First-principles data

Calculations on Mg at the Σ5 (210)[001] symmetric tilt grain boundary in fcc Rh (substituting for Rh, 1.24 solute atoms per nm²) with r²SCAN yield a nearest-neighbor Mg-Rh distance (shortest) of 2.82 Å, a Bader charge on the magnesium solute of 1.61 e and a grain boundary expansion relative to the clean boundary, measured along the boundary normal of 0.03 Å.